DFT results

Compound  Space group  Theory  Computed bandgap energy [eV]
CdAl2GeAs4  I-42m  HSE06  1.77